Simulation summary

| compound | symmetry | system | method | vacuum work function [eV] |
|---|---|---|---|---|
| AlPt5 | P-62m | (10-10) face, t_film = 12.4 Å | DFT-PBEsol | 5.36 |
| InGa3AsSb3 | Cm | (010) surface, 8.3 Å film | DFT-HSE06 | 4.46 |